Computed values

Sc2Zn16Ge in R3m was studied in r²SCAN, where its Ge 4p PDOS per atom integrated over occupied states equals 3.9 and its centroid of the occupied Ge 4p PDOS (EF = 0) equals -3.75 eV.
BaMg8Al4 in #139 was studied in r²SCAN, where its Ba 5p PDOS per atom integrated over occupied states equals 6.0, its centroid of the occupied Ba 5p PDOS (EF = 0) equals -13.70 eV, its Al 3p PDOS per atom integrated over occupied states equals 3.2 and its centroid of the occupied Al 3p PDOS (EF = 0) equals -2.78 eV.
Within r²SCAN, ZrFe4Al in #216 is found to have a Zr 4d PDOS per atom integrated over occupied states of 3.3, a centroid of the occupied Zr 4d PDOS (EF = 0) of -2.31 eV, a Fe 3d PDOS per atom integrated over occupied states of 6.8, a centroid of the occupied Fe 3d PDOS (EF = 0) of -2.25 eV, an Al 3p PDOS per atom integrated over occupied states of 2.5 and a centroid of the occupied Al 3p PDOS (EF = 0) of -3.33 eV.
Cs2PbI4 in #12 was studied in r²SCAN+rVV10, where its Cs 5p PDOS per atom integrated over occupied states equals 6.0, its cesium 5p band centre (filled states only, valence band top at zero) equals -7.55 eV, its Pb 6s PDOS per atom integrated over occupied states equals 2.0, its lead 6s band centre (filled states only, valence band top at zero) equals -6.72 eV, its Pb 6p PDOS per atom integrated over occupied states equals 1.6 and its I 5p PDOS per atom integrated over occupied states equals 5.5.
Rh5In2As in #55 was studied in r²SCAN, where its As 4s PDOS per atom integrated over occupied states equals 1.5, its centroid of the occupied As 4s PDOS (EF = 0) equals -12.44 eV, its As 4p PDOS per atom integrated over occupied states equals 3.3 and its centroid of the occupied As 4p PDOS (EF = 0) equals -5.08 eV.
Within r²SCAN, CsBi(SO4)2 in R-3 is found to have a S 3p PDOS per atom integrated over occupied states of 1.2, a sulfur 3p band centre (filled states only, valence band top at zero) of -6.08 eV, an O 2p PDOS per atom integrated over occupied states of 4.9 and an oxygen 2p band centre (filled states only, valence band top at zero) of -2.90 eV.
Within r²SCAN+rVV10, La6SbAs2S3 in #12 is found to have a La 5d PDOS per atom integrated over occupied states of 2.0, a La 4f PDOS per atom integrated over occupied states of 0.2, a centroid of the occupied La 4f PDOS (EF = 0) of -2.28 eV, a Sb 5s PDOS per atom integrated over occupied states of 1.4, a centroid of the occupied Sb 5s PDOS (EF = 0) of -9.17 eV and a Sb 5p PDOS per atom integrated over occupied states of 3.6.
ordered Ba0.75Sr0.25Cl2 in #139 was studied in r²SCAN+rVV10, where its Ba 5p PDOS per atom integrated over occupied states equals 6.0, its barium 5p band centre (filled states only, valence band top at zero) equals -10.23 eV, its Cl 3p PDOS per atom integrated over occupied states equals 5.8 and its chlorine 3p band centre (filled states only, valence band top at zero) equals -1.01 eV.
Na5Sm4Si4O16F in #82 was studied in r²SCAN, where its F 2p PDOS per atom integrated over occupied states equals 5.6 and its fluorine 2p band centre (filled states only, valence band top at zero) equals -3.23 eV.
Within r²SCAN+rVV10, Sn3TeSe8 in #166 is found to have a Sn 5s PDOS per atom integrated over occupied states of 1.3, a centroid of the occupied Sn 5s PDOS (EF = 0) of -7.95 eV, a Sn 5p PDOS per atom integrated over occupied states of 2.1, a Te 5s PDOS per atom integrated over occupied states of 2.0, a centroid of the occupied Te 5s PDOS (EF = 0) of -11.36 eV and a Te 5p PDOS per atom integrated over occupied states of 3.2.
C30H24N4 in #2 was studied in r²SCAN+rVV10, where its C 2p PDOS per atom integrated over occupied states equals 2.8, its carbon 2p band centre (filled states only, valence band top at zero) equals -5.69 eV, its H 1s PDOS per atom integrated over occupied states equals 0.7, its hydrogen 1s band centre (filled states only, valence band top at zero) equals -6.56 eV, its N 2p PDOS per atom integrated over occupied states equals 3.3 and its nitrogen 2p band centre (filled states only, valence band top at zero) equals -5.29 eV.
Within r²SCAN, Cu5Sn in #5 is found to have a Cu 3d PDOS per atom integrated over occupied states of 9.8, a centroid of the occupied Cu 3d PDOS (EF = 0) of -3.24 eV, a Sn 5s PDOS per atom integrated over occupied states of 1.5, a centroid of the occupied Sn 5s PDOS (EF = 0) of -8.56 eV, a Sn 5p PDOS per atom integrated over occupied states of 3.4 and a centroid of the occupied Sn 5p PDOS (EF = 0) of -4.38 eV.
C4H6FeO6 in #19 was studied in r²SCAN+U+rVV10, where its O 2p PDOS per atom integrated over occupied states equals 4.8 and its oxygen 2p band centre (filled states only, valence band top at zero) equals -5.20 eV.
Th2Tl in I4/mcm was studied in r²SCAN, where its Th 6d PDOS per atom integrated over occupied states equals 2.9, its centroid of the occupied Th 6d PDOS (EF = 0) equals -1.19 eV, its Th 5f PDOS per atom integrated over occupied states equals 0.3, its centroid of the occupied Th 5f PDOS (EF = 0) equals -0.81 eV, its Tl 6s PDOS per atom integrated over occupied states equals 1.2 and its centroid of the occupied Tl 6s PDOS (EF = 0) equals -6.79 eV.
Within r²SCAN, Sr3Pt8Ag in R3m is found to have a Pt 5d PDOS per atom integrated over occupied states of 9.1, a centroid of the occupied Pt 5d PDOS (EF = 0) of -3.09 eV, an Ag 4d PDOS per atom integrated over occupied states of 9.9 and a centroid of the occupied Ag 4d PDOS (EF = 0) of -4.27 eV.
AuScAs2O7 in #5 was studied in r²SCAN, where its As 4p PDOS per atom integrated over occupied states equals 1.2, its arsenic 4p band centre (filled states only, valence band top at zero) equals -6.38 eV, its O 2p PDOS per atom integrated over occupied states equals 5.0 and its oxygen 2p band centre (filled states only, valence band top at zero) equals -4.09 eV.
Within r²SCAN+U, KFeTi2O6 in #15 is found to have a K 3p PDOS per atom integrated over occupied states of 6.0, a potassium 3p band centre (filled states only, valence band top at zero) of -11.04 eV, a Fe 3d PDOS per atom integrated over occupied states of 5.7, an iron 3d band centre (filled states only, valence band top at zero) of -4.80 eV, a Ti 3d PDOS per atom integrated over occupied states of 2.0 and a titanium 3d band centre (filled states only, valence band top at zero) of -2.74 eV.
La6In2Ge in P-62m was studied in r²SCAN, where its In 5p PDOS per atom integrated over occupied states equals 2.2, its centroid of the occupied In 5p PDOS (EF = 0) equals -1.03 eV, its Ge 4s PDOS per atom integrated over occupied states equals 1.4, its centroid of the occupied Ge 4s PDOS (EF = 0) equals -7.97 eV, its Ge 4p PDOS per atom integrated over occupied states equals 2.9 and its centroid of the occupied Ge 4p PDOS (EF = 0) equals -1.87 eV.
Within r²SCAN, Hf2ZrNiPd3As4 in Pm is found to have a Pd 4d PDOS per atom integrated over occupied states of 9.2, a centroid of the occupied Pd 4d PDOS (EF = 0) of -3.72 eV, an As 4s PDOS per atom integrated over occupied states of 1.5, a centroid of the occupied As 4s PDOS (EF = 0) of -12.13 eV, an As 4p PDOS per atom integrated over occupied states of 3.7 and a centroid of the occupied As 4p PDOS (EF = 0) of -4.23 eV.
Within r²SCAN, La3InSn3 in #12 is found to have a La 5d PDOS per atom integrated over occupied states of 2.2, a centroid of the occupied La 5d PDOS (EF = 0) of -1.68 eV, a La 4f PDOS per atom integrated over occupied states of 0.1, a centroid of the occupied La 4f PDOS (EF = 0) of -1.39 eV, an In 5s PDOS per atom integrated over occupied states of 1.1 and a centroid of the occupied In 5s PDOS (EF = 0) of -5.78 eV.
Within r²SCAN, BPSe4 in #82 is found to have a B 2p PDOS per atom integrated over occupied states of 2.4, a P 3p PDOS per atom integrated over occupied states of 3.0, a Se 4p PDOS per atom integrated over occupied states of 4.2 and a selenium 4p band centre (filled states only, valence band top at zero) of -2.76 eV.
Within r²SCAN, Ca2Ir3ZnGe4 in #115 is found to have a Ge 4p PDOS per atom integrated over occupied states of 3.1 and a centroid of the occupied Ge 4p PDOS (EF = 0) of -3.83 eV.
HfCoBC in #129 was studied in r²SCAN, where its Hf 5d PDOS per atom integrated over occupied states equals 2.7, its Co 3d PDOS per atom integrated over occupied states equals 7.8, its centroid of the occupied Co 3d PDOS (EF = 0) equals -2.01 eV, its B 2p PDOS per atom integrated over occupied states equals 2.6, its centroid of the occupied B 2p PDOS (EF = 0) equals -4.76 eV and its C 2p PDOS per atom integrated over occupied states equals 3.4.
Within r²SCAN, Y2GaSnGe in #59 is found to have an Y 4d PDOS per atom integrated over occupied states of 2.1, a centroid of the occupied Y 4d PDOS (EF = 0) of -1.95 eV, a Ga 4s PDOS per atom integrated over occupied states of 1.1, a centroid of the occupied Ga 4s PDOS (EF = 0) of -6.52 eV, a Ga 4p PDOS per atom integrated over occupied states of 2.4 and a centroid of the occupied Ga 4p PDOS (EF = 0) of -2.69 eV.
Within r²SCAN, Zr5Ir3 in #193 is found to have a Zr 4d PDOS per atom integrated over occupied states of 3.0, a centroid of the occupied Zr 4d PDOS (EF = 0) of -2.34 eV, an Ir 5d PDOS per atom integrated over occupied states of 7.9 and a centroid of the occupied Ir 5d PDOS (EF = 0) of -3.23 eV.
KSrMnBr5 in #15 was studied in r²SCAN+U+rVV10, where its K 3p PDOS per atom integrated over occupied states equals 6.0, its potassium 3p band centre (filled states only, valence band top at zero) equals -12.12 eV, its Mn 3d PDOS per atom integrated over occupied states equals 5.2, its manganese 3d band centre (filled states only, valence band top at zero) equals -2.80 eV, its Br 4p PDOS per atom integrated over occupied states equals 5.7 and its bromine 4p band centre (filled states only, valence band top at zero) equals -1.29 eV.
Within r²SCAN, Ba4InO in #88 is found to have a Ba 5p PDOS per atom integrated over occupied states of 5.9, a centroid of the occupied Ba 5p PDOS (EF = 0) of -14.46 eV, an In 5s PDOS per atom integrated over occupied states of 1.7, a centroid of the occupied In 5s PDOS (EF = 0) of -4.87 eV, an In 5p PDOS per atom integrated over occupied states of 3.4 and a centroid of the occupied In 5p PDOS (EF = 0) of -0.69 eV.
BaYCoMnO5 in #99 was studied in r²SCAN+U, where its Ba 5p PDOS per atom integrated over occupied states equals 5.9, its centroid of the occupied Ba 5p PDOS (EF = 0) equals -12.17 eV, its Y 4d PDOS per atom integrated over occupied states equals 1.2, its centroid of the occupied Y 4d PDOS (EF = 0) equals -4.28 eV, its Co 3d PDOS per atom integrated over occupied states equals 7.1 and its centroid of the occupied Co 3d PDOS (EF = 0) equals -3.59 eV.
Within r²SCAN, Y2Au3Ga2 in #12 is found to have a Ga 4p PDOS per atom integrated over occupied states of 2.5 and a centroid of the occupied Ga 4p PDOS (EF = 0) of -2.99 eV.
Sr4Bi2O in P21/m was studied in r²SCAN+rVV10, where its Bi 6s PDOS per atom integrated over occupied states equals 1.8, its bismuth 6s band centre (filled states only, valence band top at zero) equals -9.73 eV, its Bi 6p PDOS per atom integrated over occupied states equals 4.9, its bismuth 6p band centre (filled states only, valence band top at zero) equals -1.15 eV, its O 2p PDOS per atom integrated over occupied states equals 5.4 and its oxygen 2p band centre (filled states only, valence band top at zero) equals -3.36 eV.
PtSe2 in #166 was studied in r²SCAN+rVV10, where its Pt 5d PDOS per atom integrated over occupied states equals 8.4, its platinum 5d band centre (filled states only, valence band top at zero) equals -4.40 eV, its Se 4p PDOS per atom integrated over occupied states equals 4.3 and its selenium 4p band centre (filled states only, valence band top at zero) equals -3.81 eV.
Sc4ZrIn in #47 was studied in r²SCAN, where its Sc 3d PDOS per atom integrated over occupied states equals 1.8, its centroid of the occupied Sc 3d PDOS (EF = 0) equals -1.00 eV, its Zr 4d PDOS per atom integrated over occupied states equals 3.3, its centroid of the occupied Zr 4d PDOS (EF = 0) equals -1.03 eV, its In 5s PDOS per atom integrated over occupied states equals 1.2 and its centroid of the occupied In 5s PDOS (EF = 0) equals -5.71 eV.